Computed values

When the etch step (*CH2)SiF(CH3)2 + HF(g) + NH3(g) → *CH3 + NH3(g) + SiF2(CH3)2(g) (HF breaking the last Si-C back bond, with NH3 as the proton's relay) on α-cristobalite SiO₂ cut along the (101) plane and hydroxylated to 4.9 Q³ Si–OH groups per nm² (1.63 nm² cell) is calculated with HSE06-D3(BJ)//r2SCAN+rVV10 (remark: r2SCAN+rVV10 missed its lab check on barriers; a higher saddle may lie on the way), the forward barrier from the adsorbed state is 1.71 eV, the transition state energy E_TS referenced to the free reactants is 0.20 eV, the reverse activation energy relative to the adsorbed products is 2.31 eV and the effective activation energy E_a,eff (largest rise from any state to any subsequent state, desorption included) is 1.71 eV.
We ran rev-vdW-DF2//r2SCAN+rVV10 on the etch step (*Ge)GeF3 + H2O(g) → *GeH + GeF3(OH)(g) (H2O breaking the last Ge-Ge back bond) on Ge(111) with a single hydrogen atom chemisorbed on each first-layer germanium atom (1.25 nm² cell) (remark: r2SCAN+rVV10 missed its lab check on barriers) and found that its forward barrier from the adsorbed state is 2.11 eV, its transition state energy E_TS referenced to the free reactants is 1.80 eV, its reverse activation energy relative to the adsorbed products is 1.27 eV and its effective activation energy E_a,eff (largest rise from any state to any subsequent state, desorption included) is 2.11 eV.